First-principles data

stannite-type CdCu$_2$SiTe$_4$ (+2.4% biaxial strain parallel to (110)) was studied in hybrid DFT (HSE06), where its volume equals 29.1 Å³/atom.